First-principles data

compound	symmetry	theory	net spin moment [μB/atom]
LiCd24Be7Se32	P-43m, #215	r2SCAN+rVV10	0.00
AgSn12Si16P3	P1	r²SCAN	0.00
Ti(CO3)2	P21/c	HSEsol	0.00
SiSe	Pnma, #62	HSE06+D3	0.00
MgCdSn2P4	I-4, #82	HSE06+D3	0.00
Y3Pt	Pnma, #62	r²SCAN	0.14
Sr3Ga2	C2/c	r2SCAN+rVV10	0.00
xenotime YPO4	I41/amd, #141	HSE06	0.00